Calculated properties

Q: What does CHGNet 0.3.0 (machine-learned potential) give for ScCr2AlO6 (#146) (ε_[0001] = +1.6%, uniaxial)?
A: The V/N is 10.4 Å³/atom.

Q: What does DFT (PBEsol) give for Ni2AgPb (#139)?
A: The V/N is 14.8 Å³/atom.

Q: What does r2SCAN meta-GGA give for Ti2TaSn (#131) (+2% biaxial strain in (001), no Poisson relaxation)?
A: The average nearest-neighbor distance is 2.731 Å, the minimum first-shell distance around Ta is 2.645 Å and the longest Ta–X distance (X = first-shell neighbor) is 3.262 Å.

Task: estimate the AM05 result for LaPdMnGe2 (#119) (parallel spin configuration).
Answer: calculated band gap Eg 0.00 eV

Task: estimate the GFN1-xTB (tight binding) result for Ga4NPAs2 (P-4m2).
Answer: bulk modulus B 67 GPa

Q: What does SevenNet-l3i5 (machine-learned potential) give for LuAuO2 (R-3m) (remark: without LO-TO splitting)?
A: The highest-frequency Γ mode without LO–TO splitting is 612 1/cm.

Task: estimate the GW (G0W0@r2SCAN) result for GeAs2Te4 (R-3m) (remark: doubtful).
Answer: calculated minimum vertical band gap 0.342 eV

Q: What does AM05 give for MgHgPbSnTe4 (P2/m) (remark: doubtful: it includes the strain energy of another functional's geometry)?
A: The enthalpy of formation is -0.38 eV atom⁻¹.

Task: estimate the DFT-LDA result for Fe5Co2Ni (#35) (ε_[100] = +2%, uniaxial).
Answer: net magnetic moment μ 1.96 μB/atom

Q: What does r2SCAN meta-GGA give for FeZnPb2O6 (R3) (+1.5% uniaxial strain along [0001])?
A: The net magnetic moment μ is 0.41 μB/atom.

Q: What does WC give for Sr2CdH6 (P-3m1)?
A: The effective mass of electrons is 0.34 mₑ.

As measured, NbSi2 (P6222) has a formation enthalpy of -32.1 kcal/mol (298 K).
Task: estimate the DFT (PBEsol) result for niobium disilicide (NbSi2) (#191).
Answer: enthalpy of formation -0.18 eV atom⁻¹